{"formula": "amorphous In-Ga-Zn-O (In:Ga:Zn = 1:2:1)", "case": "O atom (bonded to 1 In and 2 Ga; 3.08 Å from the defect) at an O vacancy holding one H (charge +1; as H on metal; the missing O was bonded to 1 In, 2 Ga and 1 Zn; nearest metals Zn at 1.9 Å, In at 2.0 Å, Ga at 2.4 Å, Ga at 2.9 Å and Ga at 3.2 Å)", "xc": "LAK on r2SCAN geometries", "remark": "such values missed their lab check; a learned potential made the glass; includes a lasting rearrangement of the glass", "¹⁷O QCC (C_Q) [MHz]": 5.24}
{"formula": "amorphous InGaZnO4", "case": "O atom (bonded to 1 In, 1 Ga and 1 Zn; 3.46 Å from the defect) at interstitial H (charge +1; as a hydroxyl; nearest metals Zn at 2.3 Å, Zn at 2.4 Å, Zn at 2.5 Å, In at 2.5 Å and In at 2.7 Å)", "xc": "r2SCAN", "remark": "such values missed their lab check; a learned potential made the glass", "¹⁷O QCC (C_Q) [MHz]": 3.89, "electric field gradient asymmetry parameter": 0.56}
{"formula": "indium-doped wurtzite AlN (33.3% of cation sites)", "case": "(0001) film, +1% epitaxial strain, one Al32In16N48 SQS supercell", "xc": "r2SCAN+rVV10", "V per cation [Å³]": 24.10, "unit-cell c/a ratio": 1.586, "mean u parameter": 0.3828, "σ_∥ (mean in-plane stress, tensile positive) [GPa]": 3.8}
{"formula": "F on O's site in amorphous In-Ga-Zn oxide (In:Ga:Zn = 10:1:1)", "case": "at an O site originally bonded to Ga at 1.87 Å, In at 2.19 Å, In at 2.31 Å", "xc": "DD-PBE0", "remark": "a learned potential made the glass; not checked against measurements; one site in one model", "reaction energy E_r for occupying the vacant O site from ½F2 (charge state going from 0 to +1, electron chemical potential at the CBM, negative if downhill) [eV]": -5.02, "reaction energy E_r for occupying the vacant O site from ½F2 (charge state going from +2 to +1, electron chemical potential at the CBM, negative if downhill) [eV]": -4.69}